First-principles data

| Formula | Symmetry | Case | Theory | Remark | Result |
|---|---|---|---|---|---|
| trigonal SnHgS2(11-20) surface | P-3m1, No. 164 | d_slab = 3.6 Å | r2SCAN | - | computed direct gap E_g,dir 1.609 eV |
| orthorhombic BaUSi2O8 | Cmcm, No. 63 | H_i^{×} center, 24-atom supercell | PBEsol | - | max. displacement of host atoms 0.105 Å |
| hexagonal SrBi2O6 | P63/mcm, No. 193 | Li_i^{×} center, relative to the pure elements, supercell of 36 atoms | r²SCAN+D3(BJ)-ATM | - | defect formation energy -2.6 eV |
| orthorhombic HfCo6Ga5(010) surface | Cmmm, No. 65 | d_slab = 12.2 Å | r2SCAN | - | maximum site-projected spin moment 1.568 μB |
| tetragonal TaPd9Sb2 | P4/mmm, No. 123 | V_Sb^{×} center, 24-atom supercell | r2SCAN | - | density of electronic states g(E) within roughly 0.4 eV on either side of the Fermi level 0.411 states/eV per atom |
| trigonal SrRhCoO6 | P312, No. 149 | - | r2SCAN | - | density of electronic states g(E) within roughly 0.4 eV on either side of the Fermi level 0.392 states/eV per atom; spin polarization near the Fermi level -74.53 %; maximum site-projected spin moment 1.047 μB |
| tetragonal MnCoSe2 | P-4m2, No. 115 | free-standing 2D crystal, 2 ML | HSE06 | doubtful | computed bandgap 0.7 eV |
| tetragonal CoCu2Al2(110) surface | I4mm, No. 107 | d_slab = 6.3 Å | r2SCAN | - | density of electronic states g(E) within roughly 0.2 eV on either side of the Fermi level 0.405 states/eV per atom; maximum site-projected spin moment 1.539 μB |
| HfZrCuSi4 | - | film with its surfaces parallel to the (001) planes, ≈7-Å-thick layer with the outermost Cu substituted by Zn, indices in the ordered crystal's lattice basis | HISS | - | work function φ 4.4 eV |
| monoclinic Cs2GeBr3Cl2I | Cm, No. 8 | - | r2SCAN | - | electron effective mass m* 0.43 m_0 |
| tetragonal Cs5AuBr4(100) surface | I4/mmm, No. 139 | d_slab = 10.2 Å | HSE12 | - | computed direct gap E_g,dir 3.507 eV |
| tetragonal Sr2Pd5P2 | P4/mmm, No. 123 | - | HSE06 | - | density of electronic states g(E) within roughly 0.4 eV on either side of the Fermi level 0.288 states/eV per atom |